initially bare tetragonal SrTiO3(001), TiO2-ended, after replacing 14.9 O per nm² by S (periodic surface cell, 1.21 nm² in area) was studied in r²SCAN+rVV10 (remark: a rebuilt layer, which a real surface needn't reach), where its mean QTAIM (Bader) atomic charge in the starting surface, surface Sr subsequently bonded to 4 added S equals 1.62 e, its average Bader charge on surface Sr atoms with 4 added S, after surface modification equals 1.60 e, its initial mean bond distance to back-bonded O neighbors, intact bonds, for surface Sr that takes up 4 added S equals 2.712 Å and its mean Sr–O back-bond length after modification, intact back bonds of surface Sr bonded to 4 added S equals 2.719 Å.
Within r²SCAN with HSE06 band edges, Er on Zn's site in zinc-blende ZnS (space group F-43m) (remark: this method missed its lab check) is found to have a q_max (stable charge states) of 1 e and a minimum stable charge state of 0.00 e.
COOH on CO-precovered Mo(110) (10.7 CO/nm²) (slab area 1.12 × 10⁻¹⁴ cm² per cell) was studied in optB88-vdW//rev-vdW-DF2 (remark: the same calculation in rev-vdW-DF2 missed its lab check on clean surfaces), where its energy of formation from H2O(g), CH4(g) and H2(g) equals 1.54 eV and its weakening of adsorption relative to the clean surface (positive if weaker) equals 1.03 eV.
Mg on C's site next to interstitial C in C (space group Fd-3m) (charge -1, spin 1/2, about Cs symmetry, nucleus: Mg with 11 C at 1.88 to 2.58 Å, part of the defect, 3.57 Å from the atom with the most spin) was studied in hybrid DFT (HSE06) (remark: the isotropic part lacks core polarization), where its smallest-magnitude principal value of the ²⁵Mg hyperfine tensor equals 0.00 MHz, its ²⁵Mg HFC principal component A_ii (middle in magnitude) equals -0.18 MHz and its principal value of A(²⁵Mg) with the greatest magnitude equals -0.25 MHz.
The reaction BH3(g) → BH2* + H* (dissociative adsorption) at the two atoms of one dimer (bare Si and bare Si) on otherwise H-covered Si(001)-2×1 (2.36 nm² cell) was studied in RPBE//r²SCAN+rVV10 (remark: r2SCAN+rVV10 missed its lab check on barriers; a higher saddle may lie on the way; the saddle covers only a later part of the step; the saddle covers only part of the step), where its backward reaction barrier equals 0.07 eV.
Within harmonic transition-state theory on RPBE//rev-vdW-DF2, O2* → 2 O* on Cp-precovered Rh(211) (1.7 Cp/nm²) (slab area 1.78 × 10⁻¹⁴ cm² per cell) (remark: it may split as it lands; the search may have missed a lower arrangement of the layer) is found to have a log10 of the forward rate constant in s⁻¹ at 200 °C of 11.1, a log10 of the forward rate constant in s⁻¹ at 300 °C of 11.5 and a log10 of the forward rate constant in s⁻¹ at 400 °C of 11.7.
Pt(CH2CCH2) adsorbed on the Pt(111) surface was studied in rev-vdW-DF2, where its Bader charge on the adsorbate (net) equals 0.09 e, its Δφ on adsorption at 1.29 nm² per adsorbate equals -0.74 eV and its ω_max of the adsorbate (harmonic) equals 3075 cm-1.
Within DFT (PBEsol), F randomly substituted for Ru in ruthenium monoaluminide (space group Pm-3m, No. 221) (concentration 12% on the ruthenium sublattice, 6.1 per 100 sites overall) (remark: many defects may have changed form on relaxing; not fully relaxed) is found to have a density of states at the Fermi level of 0.72 states/(eV atom).
the reactant complex of the gas-phase abstraction HfI4 + SiCl3 → HfI3 + SiCl3I (doublet) was studied in r²SCAN-D4//ωB97X-D3(BJ) (remark: not checked against measurements; strong spin-orbit coupling is left out), where its H_rel (298 K, separated reactants as zero) equals -24.6 kJ/mol.
the exchange reaction SiH3N(CH3)2(g) + SiF4(g) → SiH2FN(CH3)2(g) + SiHF3(g) was studied in ωB97X-D3(BJ), where its entropy of activation at 298 K and 1 bar (singlet pathway, from separated reactants) equals -163.6 J/(mol K) and its zero-point energy of the singlet transition state relative to the separated reactants equals 7.5 kJ/mol.
an O vacancy with 2 N in place of 2 O beside it near the interface of amorphous HfO2 on amorphous In2O3 (0.6 Å into the amorphous In2O3 from interface 1) was studied in DFT (r2SCAN) (remark: one site in one model; the glass itself may hold the carrier; the defect moves or rebonds away from this site; includes a wider rearrangement of the stack; an unsure charge correction; the same calculation in HSE06 missed its lab check), where its +6/+3 trap level above the valence band edge of amorphous In2O3 equals 0.90 eV.
The P_In defect in indium monophosphide (defect charge +1, local symmetry Td) was studied in DFT (r2SCAN) (remark: the structure changed as it relaxed; the cell may be too small), where its mean P–P distance (defect P to 4 neighbours, 64-site cell, 1 k-point) equals 2.347 Å and its net μ_spin equals 1 Bohr magnetons.
a bilayer of GaSe-type In2SeTe (Se-In-In-Te from the bottom) on GaSe-type In2SeTe (Te-In-In-Se from the bottom) sliding from AbbA BccB to AbbA CaaC stacking (sites lettered from the bottom, anions in capitals) was studied in r²SCAN+rVV10 (remark: this method missed its lab check), where its shear DW width (FK model) equals 3.24 nm.
Within r²SCAN+rVV10, the band of the O-H stretch of OH bonded to Hf (one mode per cell) at the reacting site after the step Hf-O-H* + Zr(NMe2)4 → Hf-O-Zr(NMe2)3* + HNMe2 (earlier: HfCl4 binds at O-H and loses Cl as HCl, then H2O replaces the grafted group's Cl with OH, releasing HCl (three times)) on SiO2(101) (α-cristobalite, 4.9 single silanols/nm²) (computational cell 1.6 nm² in area) (remark: the product may have lower forms) is found to have a mean internuclear distance r of the bonds taking part in the stretch of 0.958 Å and a longitudinal Cartesian force constant between the bonded atoms of 51.3 eV/Å².
A C atom (bonded to H, 2 C and Mo, and to Ru of the surface; C-C 1.47 Å, C-Mo 2.41 Å, C-surface Ru 2.25 Å) of intact adsorbed Mo(C6H6)2 on clean Ru(0001) (adsorbed at a surface density of 0.99 × 10¹⁴ per cm²) was studied in r²SCAN+rVV10 (remark: partly dissociated, with a bond stretched by over 18%; at best metastable, as a reacted form is lower), where its internuclear distance of the carbon-hydrogen bond equals 1.09 Å and its height z (z = 0 at the top heavy atom of the adsorbate-free surface) equals 2.4 Å.
Within PBEsol at r²SCAN's lattice, a Mg_Si-Ge_Si pair in beta-trisilicon tetranitride (charge state -1, Cs symmetry) is found to have an average distance between the defect Mg atom and 4 neighboring N atoms of 1.933 Å.
SiH3CH3 adsorbed on Si-terminated Mo3Si(110) precovered with 3.7 N(CH3)2 per nm² (1.35 nm² cell) was studied in rev-vdW-DF2 (remark: the layer rearranges into a higher form than its reference, and a lower one may exist; the search may have missed a lower arrangement of the layer), where its Bader charge on the adsorbate (net) equals -0.38 e, its adsorption-induced work function change equals 0.33 eV and its ω_max of the adsorbate (harmonic) equals 3045 cm-1.
A Ga atom (bonded to 4 O; 3.33 Å from the defect) at an O vacancy holding one H (charge -1; as H on metal; the missing O was bonded to 3 In and 1 Ga; nearest metals In at 1.6 Å, Ga at 1.7 Å, In at 2.4 Å, In at 2.4 Å and Ga at 3.6 Å) in amorphous In-Ga oxide (In:Ga = 1:1) was studied in DFT (r2SCAN) (remark: such values missed their lab check; a learned potential made the glass; metals trap two of the electrons, and in HSE06 such forms are almost never as stable as charge +1), where its C_Q (e²qQ/h) of ⁷¹Ga equals 19.4 MHz and its electric-field-gradient (EFG) asymmetry η equals 0.62.
Hg on Ge's site in diamond-cubic Ge (space group Fd-3m) (at the measured lattice, charge -1, spin 1/2, about Cs symmetry, nucleus: Ge with 3 Ge at 2.42 to 2.44 Å and 1 Hg at 2.59 Å, with the most spin) was studied in DD-PBE0 on HSE06 geometries (remark: probably depends on the cell's size; sensitive to the k-mesh; the isotropic part lacks core polarization), where its ⁷³Ge Fermi contact hyperfine interaction equals -28.3 MHz and its ⁷³Ge axial hyperfine parameter b (defined by A∥ = a + 2b) equals -9.02 MHz.
Within harmonic transition-state theory on r²SCAN+rVV10//rev-vdW-DF2, the reaction CH3CH2NH2* → CH2CH2NH2* + H* on Co/Si-terminated CoSi2(110) (remark: the same calculation in rev-vdW-DF2 missed its lab check on barriers) is found to have a log10 of the forward rate constant in s⁻¹ at 200 °C of 4.0, a log10 of the forward rate constant in s⁻¹ at 300 °C of 5.4, a log10 of the forward rate constant in s⁻¹ at 400 °C of 6.3, a base-10 logarithm of the per-site reverse rate constant in s⁻¹ at 300 °C and unit coverages of 4.0 and a log10 of the reactive uptake coefficient per gas-surface collision at T = 300 °C of -0.5.
A v_O-Mg_Al pair in rhombohedral lanthanum aluminum oxide (q = +1) was studied in DFT (r2SCAN), where its O Bader charge averaged over 4 atoms located 2.1 Å from the center of the defect equals -1.52 e, its La Bader charge averaged over 2 atoms located 2.9 Å from the center of the defect equals 2.13 e, its net Bader charge of one oxygen atom located 2.9 Å from the centre of the defect equals -1.52 e, its La Bader charge averaged over 2 atoms located 3.0 Å from the center of the defect equals 2.13 e, its net Bader charge of one aluminum atom located 3.1 Å from the centre of the defect equals 2.48 e and its net Bader charge of one oxygen atom located 3.2 Å from the centre of the defect equals -1.57 e.
a short-circuited Ru(0001)/ZrO2(111)/Ru(0001) capacitor with a polar Pca2_1 film (6 cation planes thick, hcp Ru strained to fit the film, abrupt single-domain model, polarization counted from cubic fluorite, with 1/2 F added for each outermost cation at its top interface, polarized away from the top interface, planes counted from the interface that the polarization points away from) was studied in r²SCAN+rVV10 (remark: not checked against measurements), where its out-of-plane polar displacement of cations relative to anions in cation layer 1 equals 0.40 Å, its out-of-plane polar displacement of cations relative to anions in cation layer 2 equals 0.17 Å, its out-of-plane polar displacement of cations relative to anions in cation layer 3 equals 0.18 Å, its out-of-plane polar displacement of cations relative to anions in cation layer 4 equals 0.18 Å, its out-of-plane polar displacement of cations relative to anions in cation layer 5 equals 0.18 Å and its out-of-plane polar displacement of cations relative to anions in cation layer 6 equals 0.23 Å.
the aqueous cleavage of the Si-O bond of Si(OH)2F-OSi(OH)3 (a cluster model of SiO2) by H3PO4 (4 further explicit waters, etchant at 1 mol/L, associative path) was studied in r²SCAN-D4/SMD//B3LYP-D4 (remark: this method missed its lab check; the change with temperature is unreliable), where its common logarithm of the transition-state theory (TST) rate per bond per second in 1 molar etchant at 80 °C equals 3.5 and its common logarithm of the transition-state theory (TST) rate per bond per second in 1 molar etchant at 160 °C equals 2.8.
Within DFT (r2SCAN), substitutional Mn on Ru sites at the RuAl(110)/TiN(111) interface (N-terminated TiN) (one solute atom per 1.64 nm², with TiN strained 1.7% and -1.2% to fit a 13:21 surface-cell match at 11.3° rotation) (remark: this method missed its lab check; an idealized interface, with no sites tried inside the TiN; the host has moments that may be an artifact) is found to have a ΔW_sep per solute atom (Rice-Wang), solute on the TiN fracture surface, negative for embrittlement of -0.28 eV and a solute-induced change in the work of separation per unit area, with the solute left on the TiN fracture surface of -0.03 J/m^2.